1. hexagonal Ni₆BiSb₅ [P6̄2m], (213̄2) surface plane, slab: large: RPBE adsorption energy of atomic hydrogen at the GGA-RPBE level 0.04 eV, adsorption energy of atomic sulfur at the GGA-RPBE level -0.82 eV, hydrogen adsorption energy minus sulfur adsorption energy calculated with the RPBE functional 0.86 eV